C6H4BrNO in P2_1/c, no. 14 | r2SCAN+rVV10 | single-crystal elastic constant C46: 0.2 GPa
BiRhTiO6 in P312 | r²SCAN | reflection dip wavelength λ_dip: 720 nm | reflectance at the dip: 5 %
Ce2MnN3 in Immm, no. 71 | r²SCAN | single-crystal elastic constant C11: 243 GPa | single-crystal elastic constant C12: 63.0 GPa | single-crystal elastic constant C13: 91.5 GPa | single-crystal elastic constant C22: 363 GPa | single-crystal elastic constant C23: 99.0 GPa | single-crystal elastic constant C33: 349 GPa
Zr4Fe3Al16 in P4/mmm, no. 123 | r²SCAN | magnetization M: 0.00 μ_B/atom
ScI2 in P63mc | r2SCAN+rVV10 | density of states at the Fermi level: 0.77 per eV per atom
Zn2VO4 in P4_122, no. 91 | HSE06 | maximum absolute local magnetic moment on V (atomic-sphere integration): 0.79 μ_B
CsOsWO6 in Imma, no. 74 | r2SCAN shifted to the HSE06 gap | refractive index in the long-wavelength limit: 2.51 | electronic dielectric constant: 6.28 | RI at 589 nm: 3.06 | long-wavelength Δn: 0.452 | optical birefringence at 589 nm: 1.171 | direct absorption edge (α = 1 μm⁻¹): 2.19 eV
NiSnSb in Pmn2_1, no. 31 | r²SCAN | optical reflectivity R at 450 nm: 64 % | optical reflectivity R at 550 nm: 62 % | optical reflectivity R at 633 nm: 64 % | optical reflectivity R at 650 nm: 64 %